dissociation of adsorbed CH₂CHO into adsorbed CHCHO and H on W(110) by harmonic transition-state theory on RPBE//rev-vdW-DF2 => log10(kf/s⁻¹) at 200 °C 9.2, log10(kf/s⁻¹) at 300 °C 9.9, log10(kf/s⁻¹) at 400 °C 10.4, log10 of the site-normalized backward rate constant in s⁻¹ at unit coverages, 300 °C 4.3
the reaction Al(CH3)2Cl* → Al(CH3)2* + Cl* on Al/Ni-terminated NiAl(110) by harmonic transition-state theory on RPBE//rev-vdW-DF2 (remark: the saddle has no imaginary mode on a rigid slab) => log10(kf/s⁻¹) at 200 °C 9.8, log10(kf/s⁻¹) at 300 °C 10.4, log10(kf/s⁻¹) at 400 °C 10.8, log10 of the site-normalized backward rate constant in s⁻¹ at unit coverages, 300 °C 11.6, log10 of the reactive sticking probability at 300 °C -5.2
CO₂* → CO* + O* step on an Ir(111) surface pre-dosed with 5.8 CO per nm², 1.03 nm² cell by harmonic transition-state theory on r²SCAN+rVV10//rev-vdW-DF2 (remark: the same calculation in rev-vdW-DF2 missed its lab check on clean surfaces' barriers) => log10(kf/s⁻¹) at 200 °C 4.5, log10(kf/s⁻¹) at 300 °C 5.5, log10(kf/s⁻¹) at 400 °C 6.3, log10 of the site-normalized backward rate constant in s⁻¹ at unit coverages, 300 °C 1.2, log₁₀ of the reaction probability per gas-surface collision at 300 °C, without blocking by the layer -6.2
reaction TaCp(CO)3* → Ta(CO)3* + (Cp)* on Al-terminated Al3Ta(110) by harmonic transition-state theory on r²SCAN+rVV10//rev-vdW-DF2 (remark: the same calculation in rev-vdW-DF2 missed its lab check on barriers; the path may rise further; only an estimate, as no saddle converged) => log10(kf/s⁻¹) at 200 °C -4.2, log10(kf/s⁻¹) at 300 °C -1.2, log10(kf/s⁻¹) at 400 °C 1.0, log10 of the site-normalized backward rate constant in s⁻¹ at unit coverages, 300 °C -0.4
CH₃CH₂CH₃(a) → CH₃CH₂CH₂(a) + H(a) on the Al-terminated (001) face of θ-CuAl₂ by harmonic transition-state theory on r²SCAN+rVV10//rev-vdW-DF2 (remark: the same calculation in rev-vdW-DF2 missed its lab check on barriers) => log10(kf/s⁻¹) at 200 °C -1.1, log10(kf/s⁻¹) at 300 °C 1.2, log10(kf/s⁻¹) at 400 °C 2.8, log10 of the site-normalized backward rate constant in s⁻¹ at unit coverages, 300 °C 4.1, log10 of the reactive sticking probability at 300 °C -11.7
cleavage of hydrogen from surface-bound SiH₃I, with SiH₂I and H both staying adsorbed, on CoSi₂(111) terminated by silicon by harmonic transition-state theory on rev-vdW-DF2 (remark: this method missed its lab check on barriers; the saddle is mainly another motion than the bond's breaking) => log10(kf/s⁻¹) at 200 °C 9.2, log10(kf/s⁻¹) at 300 °C 9.7, log10(kf/s⁻¹) at 400 °C 10.1, log10 of the site-normalized backward rate constant in s⁻¹ at unit coverages, 300 °C 0.9, log10 of the reactive sticking probability at 300 °C -2.7
the reaction SiClOCH3* → SiOCH3* + Cl* on Si-terminated NbSi2(10-12) by harmonic transition-state theory on r²SCAN+rVV10//rev-vdW-DF2 (remark: the same calculation in rev-vdW-DF2 missed its lab check on barriers) => log10(kf/s⁻¹) at 200 °C 8.0, log10(kf/s⁻¹) at 300 °C 8.9, log10(kf/s⁻¹) at 400 °C 9.6, log10 of the site-normalized backward rate constant in s⁻¹ at unit coverages, 300 °C 2.5
Ta(NH₂)F₃(ads) → Ta(NH)F₃(ads) + H(ads) on ε-TaN(101̄1) (N termination) by harmonic transition-state theory on rev-vdW-DF2 (remark: this method missed its lab check on barriers) => log10(kf/s⁻¹) at 200 °C 3.5, log10(kf/s⁻¹) at 300 °C 5.2, log10(kf/s⁻¹) at 400 °C 6.4, log10 of the site-normalized backward rate constant in s⁻¹ at unit coverages, 300 °C -5.5
conversion of adsorbed CH₃NCH and adsorbed oxygen into adsorbed CH₃NC and adsorbed OH on Ru(0001) by harmonic transition-state theory on RPBE//rev-vdW-DF2 => 200 °C forward rate constant per site at unit coverages, log10(k/s⁻¹) -3.5, 300 °C forward rate constant per site at unit coverages, log10(k/s⁻¹) -0.4, 400 °C forward rate constant per site at unit coverages, log10(k/s⁻¹) 1.8, log10 of the site-normalized backward rate constant in s⁻¹ at unit coverages, 300 °C 4.1
the reaction HCOO* → CO2* + H* on Cu(111) by harmonic transition-state theory on RPBE//rev-vdW-DF2 => log10(kf/s⁻¹) at 200 °C 4.9, log10(kf/s⁻¹) at 300 °C 6.4, log10(kf/s⁻¹) at 400 °C 7.6, log10 of the site-normalized backward rate constant in s⁻¹ at unit coverages, 300 °C 2.2
conversion of adsorbed CH₃CH₂C(O)CCCHCHCH and adsorbed oxygen into adsorbed CH₃CH₂C(O)CCCHCHC and adsorbed OH on Mo(321) by harmonic transition-state theory on RPBE//rev-vdW-DF2 => 200 °C forward rate constant per site at unit coverages, log10(k/s⁻¹) 0.5, 300 °C forward rate constant per site at unit coverages, log10(k/s⁻¹) 2.7, 400 °C forward rate constant per site at unit coverages, log10(k/s⁻¹) 4.3, log10 of the site-normalized backward rate constant in s⁻¹ at unit coverages, 300 °C 3.3
cleavage of hydrogen from surface-bound Ti(C₂H₅)F₃, with Ti(C₂H₄)F₃ and H both staying adsorbed, on Al₃Ti(110) terminated by aluminum by harmonic transition-state theory on rev-vdW-DF2 (remark: this method missed its lab check on barriers; the barrier may be too low, as DFT didn't follow the whole path) => log10(kf/s⁻¹) at 200 °C 6.0, log10(kf/s⁻¹) at 300 °C 7.2, log10(kf/s⁻¹) at 400 °C 8.1, log10 of the site-normalized backward rate constant in s⁻¹ at unit coverages, 300 °C 10.4
reaction Ti(CH3CH(CH2)CH3)I3* + H* → TiI3* + CH3CH(CH3)CH3* on Al-terminated γ-TiAl(110) by harmonic transition-state theory on optB88-vdW//rev-vdW-DF2 (remark: the same calculation in rev-vdW-DF2 missed its lab check on barriers; a lower path, on which other bonds change too, may exist) => 200 °C forward rate constant per site at unit coverages, log10(k/s⁻¹) -1.8, 300 °C forward rate constant per site at unit coverages, log10(k/s⁻¹) 1.0, 400 °C forward rate constant per site at unit coverages, log10(k/s⁻¹) 3.0, log10 of the site-normalized backward rate constant in s⁻¹ at unit coverages, 300 °C -2.1
*CHOH → *HCO + *H on the Co/Si-terminated CoSi(100) facet by harmonic transition-state theory on rev-vdW-DF2 (remark: this method missed its lab check on barriers) => log10(kf/s⁻¹) at 200 °C 10.4, log10(kf/s⁻¹) at 300 °C 10.9, log10(kf/s⁻¹) at 400 °C 11.3, log10 of the site-normalized backward rate constant in s⁻¹ at unit coverages, 300 °C 6.4
*AlCl₂ → *AlCl + *Cl on the Al/Sc-terminated Al₃Sc(111) facet by harmonic transition-state theory on r²SCAN+rVV10//rev-vdW-DF2 (remark: the same calculation in rev-vdW-DF2 missed its lab check on barriers) => log10(kf/s⁻¹) at 200 °C 10.5, log10(kf/s⁻¹) at 300 °C 10.9, log10(kf/s⁻¹) at 400 °C 11.2, log10 of the site-normalized backward rate constant in s⁻¹ at unit coverages, 300 °C 9.6
the reaction Al(C2H5)2(Cp)* → Al(C2H5)2* + (Cp)* on Al/Ir-terminated IrAl(110) by harmonic transition-state theory on optB88-vdW//rev-vdW-DF2 (remark: the same calculation in rev-vdW-DF2 missed its lab check on barriers) => log10(kf/s⁻¹) at 200 °C 8.7, log10(kf/s⁻¹) at 300 °C 9.9, log10(kf/s⁻¹) at 400 °C 10.7, log10 of the site-normalized backward rate constant in s⁻¹ at unit coverages, 300 °C 9.9, log10 of the reactive sticking probability at 300 °C 0.0
cleavage of hydrogen from surface-bound SiHI₃, with SiI₃ and H both staying adsorbed, on NiSi₂(111) terminated by silicon by harmonic transition-state theory on rev-vdW-DF2 (remark: this method missed its lab check on barriers) => log10(kf/s⁻¹) at 200 °C 8.9, log10(kf/s⁻¹) at 300 °C 9.6, log10(kf/s⁻¹) at 400 °C 10.2, log10 of the site-normalized backward rate constant in s⁻¹ at unit coverages, 300 °C 0.9, log10 of the reactive sticking probability at 300 °C -2.1
the reaction CH2CH* → CH2C* + H* on Al-terminated RuAl(100) by harmonic transition-state theory on r²SCAN+rVV10//rev-vdW-DF2 (remark: the same calculation in rev-vdW-DF2 missed its lab check on barriers) => log10(kf/s⁻¹) at 200 °C 2.3, log10(kf/s⁻¹) at 300 °C 3.9, log10(kf/s⁻¹) at 400 °C 5.0, log10 of the site-normalized backward rate constant in s⁻¹ at unit coverages, 300 °C 10.8
elementary step CH₂CC(C)CHCHC* → CH₂CCCHCHC* + C* on NiSi(111) with mixed Ni/Si termination by harmonic transition-state theory on rev-vdW-DF2 (remark: this method missed its lab check on barriers) => log10(kf/s⁻¹) at 200 °C -2.8, log10(kf/s⁻¹) at 300 °C -0.1, log10(kf/s⁻¹) at 400 °C 1.7
surface reaction SiH₂OH(a) → SiHOH(a) + H(a) on the Si termination of hexagonal MoSi₂(101̄1) by harmonic transition-state theory on r²SCAN+rVV10//rev-vdW-DF2 (remark: the same calculation in rev-vdW-DF2 missed its lab check on barriers; the surface itself rearranges; no saddle was found on the path) => log10(kf/s⁻¹) at 200 °C 11.5, log10(kf/s⁻¹) at 300 °C 12.1, log10(kf/s⁻¹) at 400 °C 12.5
reaction Ti(CH3)(Cp)* → Ti(Cp)* + CH3* on Si-terminated TiSi(210) (axes b < c < a) by harmonic transition-state theory on rev-vdW-DF2 (remark: this method missed its lab check on barriers) => log10(kf/s⁻¹) at 200 °C 0.7, log10(kf/s⁻¹) at 300 °C 3.0, log10(kf/s⁻¹) at 400 °C 4.6, log10 of the site-normalized backward rate constant in s⁻¹ at unit coverages, 300 °C 8.8
surface step CH₂CH(ads) → C₂H₂(ads) + H(ads) on CsCl-structured RuSi(110) with mixed Ru/Si termination by harmonic transition-state theory on rev-vdW-DF2 (remark: this method missed its lab check on barriers) => log10(kf/s⁻¹) at 200 °C 5.1, log10(kf/s⁻¹) at 300 °C 6.5, log10(kf/s⁻¹) at 400 °C 7.5, log10 of the site-normalized backward rate constant in s⁻¹ at unit coverages, 300 °C 9.9
dissociation of adsorbed Al(N(CH₃)₃) into Al* and N(CH₃)₃* on Rh(111) by harmonic transition-state theory on RPBE//rev-vdW-DF2 => log10(kf/s⁻¹) at 200 °C 1.4, log10(kf/s⁻¹) at 300 °C 3.5, log10(kf/s⁻¹) at 400 °C 5.0, log10 of the site-normalized backward rate constant in s⁻¹ at unit coverages, 300 °C 11.6
*CH₃N(CH₃)CH₂CN(CH)CH₃ → *CH₃N(CH₂)CH₂CN(CH)CH₃ + *H on the Al/Co-terminated CoAl(110) facet by harmonic transition-state theory on r²SCAN+rVV10//rev-vdW-DF2 (remark: the same calculation in rev-vdW-DF2 missed its lab check on barriers; the slab's lower magnetic state isn't used) => log10(kf/s⁻¹) at 200 °C 8.4, log10(kf/s⁻¹) at 300 °C 9.2, log10(kf/s⁻¹) at 400 °C 9.8, log10 of the site-normalized backward rate constant in s⁻¹ at unit coverages, 300 °C 3.0